r2SCAN meta-GGA run on alpha-quartz SiO2 (space group P3221), B on Si's site next to Zr on Si's site, charge -1, atom: Zr with 4 O at 1.89 to 1.97 Å, part of the defect finished: ground-state q_Bader(Zr) = 2.61 e
harmonic transition-state theory on RPBE//rev-vdW-DF2 run on CH3CH(CH3)NCHCHNC(CH3)CH3* → CH3CH(CH3)NCHCHNC(CH2)CH3* + H* on Ni/Si-terminated NiSi(111) (remark: the surface itself rearranges) finished: decadic logarithm of the forward rate coefficient in s⁻¹ at 200 °C = 6.0, decadic logarithm of the forward rate coefficient in s⁻¹ at 300 °C = 7.2, decadic logarithm of the forward rate coefficient in s⁻¹ at 400 °C = 8.1
rev-vdW-DF2 run on CH3C(C)CH adsorbed on the Ir(111) surface finished: shortest C–Ir bond length between adsorbate and surface = 1.98 angstrom, d_max(C-C) within the adsorbate = 1.50 angstrom, internal C-H bond length of the adsorbate = 1.10 angstrom
r2SCAN meta-GGA run on glassy InGaZnO4, O atom (bonded to 2 In and 1 Zn; 3.83 Å from the defect) at interstitial H (charge -1; as a hydroxyl; nearest metals Zn at 2.6 Å, Zn at 2.7 Å, In at 2.7 Å, Ga at 3.1 Å and Ga at 3.3 Å) (remark: not checked against measurements; a learned potential made the glass; metals trap two of the electrons, and in HSE06 such forms are almost never as stable as charge +1; includes a lasting rearrangement of the glass; without the cell's charged background, about 0.2 eV higher per unit of positive charge; with the core hole its sign may differ) finished: initial-state O 1s core-level shift (CLS) from the mean O binding energy in the defect-free film = -0.41 eV, O 1s BE shift (initial state only, same atom, defective minus pristine) = -0.16 eV
r2SCAN+rVV10 run on AlMeCl2 adsorbed on hydroxylated α-Al2O3(0001), with 15.3 bridging OH per nm², molecular adsorption, coverage 0.73 nm⁻² finished: shortest bond from adsorbate Al to surface O = 1.85 angstrom, O-H(surf)···Cl hydrogen bond length (shortest, H···Cl) = 2.12 angstrom, largest Al-Cl bond length change upon adsorption = 0.099 angstrom, largest Al-C bond length change upon adsorption = 0.029 angstrom, largest C-H bond length change upon adsorption = 0.005 angstrom
TASK run on YPd (space group Cmcm) (remark: not checked against measurements) finished: ρ₀λ product along a (constant mean free path approximation) = 11.9 ×10⁻¹⁶ Ω m², ρ₀λ product along b (constant mean free path approximation) = 22.7 ×10⁻¹⁶ Ω m², ρ₀λ product along c (constant mean free path approximation) = 8.69 ×10⁻¹⁶ Ω m², direction-averaged ρ₀λ product (constant mean free path approximation) = 12.3 ×10⁻¹⁶ Ω m²
r2SCAN with semicore states run on a-InGaZnO (In:Ga:Zn = 2:1:1), In atom (bonded to 6 O at 2.05 to 2.45 Å), defect-free, melt-quenched sample 6 (remark: such values missed their lab check, which had only other elements; a learned potential made the glass) finished: ¹¹⁵In C_Q = -263 MHz
HSE06 on r2SCAN geometries run on amorphous In-Ga oxide (In:Ga = 3:1), O atom (bonded to 1 In and 2 Ga; 3.44 Å from the defect) at an O vacancy holding one H (charge -1; as H on metal; the missing O was bonded to 1 In and 2 Ga; nearest metals Ga at 1.7 Å, Ga at 1.9 Å, In at 2.0 Å, In at 3.2 Å and Ga at 3.2 Å) (remark: such values missed their lab check; a learned potential made the glass; it may ionize in a larger cell; metals trap two of the electrons, and in HSE06 such forms are almost never as stable as charge +1) finished: ¹⁷O quadrupolar coupling constant C_Q = 6.22 MHz
r2SCAN ΔSCF on r2SCAN+rVV10 geometries run on β-Si3N4(0001) with 6.0 NH2 and 6.0 NH per nm², Hf atom (in C6H19HfN4; bonded to 3 N, and to 2 N of the surface) of the adsorbed product of the step N-Hf(NEtMe)3* + N2H4 → N-Hf(NEtMe)2(NHNH2)* + HNEtMe (earlier: Hf(NEtMe)4 binds at N-H and loses NEtMe as HNEtMe), coverage 0.67 per nm² (remark: its lab check passed, but had no case like this; its calibration, in a metal, may not carry over; the product may have lower forms; less sure for a transition metal in a compound) finished: Hf 4f7/2 core-electron binding energy (CEBE) from the adsorbate-free substrate's vacuum level on a scale anchored to one measured line = 19.17 eV
rev-vdW-DF2 run on solid-phase Ru3(CO)10(NO)2, crystal of discrete molecules packed in P21/c, 4 f.u. in the primitive cell (remark: this method missed its lab check on differences between like compounds; the crystal wasn't fully relaxed; this functional's sublimation energies depend on the pseudopotentials) finished: static energy of sublimation ΔE_sub, phonons and molecular vibrations excluded = 104.5 kJ/mol, sublimation enthalpy at 298 K from the static energy with a −2RT correction = 99.5 kJ/mol, negative of the intermolecular lattice energy = 110.3 kJ/mol, energy change on relaxing an isolated molecule from its crystal geometry = -5.8 kJ/mol
optB86b-vdW on r2SCAN geometries run on VN (space group P-6m2), diffusion of interstitial copper (remark: not checked against measurements) finished: migration barrier in all three dimensions = 2.97 eV, highest saddle-point energy along the Cu diffusion path relative to bulk Cu = 11.57 eV
PBEsol on r2SCAN+rVV10 geometries run on BaZrO3 perovskite, (001) layer biaxially strained by -2%, I4/mcm space group, pseudocubic a axis no longer than b (remark: this method missed its lab check) finished: optical dielectric constant ε_opt (E ∥ a) = 4.94, high-frequency dielectric constant along b = 4.94, optical dielectric constant along the c axis = 4.97